At the r2SCAN level, LiAsN2 (I-42d) shows a volume of 10.8 Å³/atom.
At the r2SCAN level, Co6MgLa8 (R-3) shows a net moment of 0.07 μB/atom.